Compound  Case  Method  Result
water-solvated [Hg(C<sub>3</sub>H<sub>3</sub>O<sub>4</sub>)(OH)(H<sub>2</sub>O)<sub>2</sub>] complex  distorted seesaw, singlet, ligand bound by 1 carboxyl O, protonated at carboxyl O; ligand, in any protonation state: malonate  ωB97M-V/SMD//B3LYP-D4 with no outer waters  IAO charge on Hg 1.36 e; intrinsic atomic orbital charge on the malonate ligand -0.70 e; IAO charge on the hydroxide ligand -0.65 e; mean IAO partial charge on the H₂O ligands -0.01 e; net atomic charge of the most positive H from IAO population analysis 0.434 e
[Hg(C<sub>2</sub>H<sub>3</sub>N<sub>3</sub>)(OH)(H<sub>2</sub>O)]⁺ cation in water  T-shaped, singlet, ligand bound by 1 ring N, protonated at ring N; ligand, in any protonation state: 1,2,4-triazole  ωB97M-V/SMD//B3LYP-D4 with no outer waters  IAO charge on Hg 1.36 e; intrinsic atomic orbital charge on the 1,2,4-triazole ligand 0.26 e; intrinsic atomic orbital (IAO) charge of the aqua ligand 0.02 e; IAO charge on the hydroxide ligand -0.64 e; net atomic charge of the most positive H from IAO population analysis 0.421 e